DFT results

- C2PN3Cl4 (space group Cmcm): r2SCAN+rVV10 band gap pressure coefficient -116 meV/GPa, calculated band gap volume deformation potential 1.44 eV, calculated direct-gap volume deformation potential a_V 1.38 eV, bulk modulus (K) 12.4 GPa
- Zn3Mn2Ta4O16 (space group P1): r2SCAN+U band gap pressure coefficient -20.7 meV/GPa, calculated band gap volume deformation potential 2.47 eV, calculated direct-gap volume deformation potential a_V 2.57 eV, d(log moment)/d(log volume) 0.24, bulk modulus (K) 119 GPa
- Cd₅Se₄S (space group P3m1, no. 156): r2SCAN+rVV10 band gap pressure coefficient 31.9 meV/GPa, calculated band gap volume deformation potential -1.77 eV, calculated direct-gap volume deformation potential a_V -1.77 eV, bulk modulus (K) 55.4 GPa
- Ba₂YCu₂InO₇ (space group P4/mmm, no. 123): DFT-r2SCAN band gap pressure coefficient 1.2 meV/GPa, calculated band gap volume deformation potential -0.14 eV, calculated direct-gap volume deformation potential a_V -1.99 eV, d(log moment)/d(log volume) 0.14, bulk modulus (K) 112 GPa
- Ge₅Te₄S (space group Imm2, no. 44): r2SCAN+rVV10 band gap pressure coefficient -78.4 meV/GPa, calculated band gap volume deformation potential 2.93 eV, calculated direct-gap volume deformation potential a_V 1.51 eV, bulk modulus (K) 37.4 GPa
- SeF (space group P1): r2SCAN+rVV10 band gap pressure coefficient -134 meV/GPa, calculated band gap volume deformation potential 1.62 eV, calculated direct-gap volume deformation potential a_V 1.83 eV, bulk modulus (K) 12.1 GPa
- YMn₂AlO₂(BO₃)₂ (space group Pc, no. 7): r2SCAN+U band gap pressure coefficient 2.8 meV/GPa, calculated band gap volume deformation potential -0.38 eV, d(log moment)/d(log volume) 0.06, bulk modulus (K) 136 GPa
- MnV₂S₄ (space group C2/m, no. 12): DFT-r2SCAN band gap pressure coefficient -8.2 meV/GPa, calculated band gap volume deformation potential 0.60 eV, calculated direct-gap volume deformation potential a_V 0.71 eV, d(log moment)/d(log volume) 0.49, bulk modulus (K) 73.7 GPa